DFT results

β-yttrium disilicate (space group C2/m), Ca incorporated on the Y sublattice, 1 out of 6; PET-OMat-S (machine-learned potential); substitution energy: 3.18 eV
O8TiVW2 (space group Imm2), neutral O self-interstitial, vs. pure elements, 36 atoms/cell; optB88-vdW (remark: doubtful: it includes the strain energy of another functional's geometry); defect formation energy: 0.01 eV
YbBr2 (ytterbium(II) bromide) (space group Pbcn), (010)-oriented surface, t_film = 8.1 Å; HSE12s; ionization potential: 6.56 eV
HgGeS, (11-20) film, about 9 Å thick; PBEsol; ionization potential: 4.88 eV
CdO (space group I4/mcm), (100) surface, 7.6 Å film; HSE06; electron affinity: 4.19 eV
CuInSTe (space group Cc), (010)-oriented surface, t_film = 12.4 Å; PBEsol; surface energy: 0.39 J/m²
AgCu2F8La (space group C2); HSE06 (remark: doubtful: the cells may be in different spin or electronic states, so their differences needn't come from the stated change); theoretical widest gap near the Fermi level: 3.587 eV
BeCu2S4Sn (space group I-42m); HSE06; theoretical widest gap near the Fermi level: 1.303 eV; theoretical gap between filled and empty levels: 1.303 eV
C4NbTa2Ti (space group P4mm), (110)-oriented surface, t_film = 4.4 Å; r²SCAN (remark: doubtful); work function: 3.29 eV
B4Nb3 (space group C2/m), Cl incorporated on the B sublattice (9-fold site), 1 out of 20; PBEsol; density of states within about 0.4 eV of the Fermi level: 0.323 states/eV per atom
C4Cu4N4S3Se (space group R3m); LDA (remark: doubtful: it includes the strain energy of another functional's geometry); energy of mixing from CuCNS and CuCNSe in the R3m structure: 1.524 meV/atom
AsCo2GaNb2 (space group I-42d); r²SCAN; hole mass (harmonic mean over directions): 0.435 m_e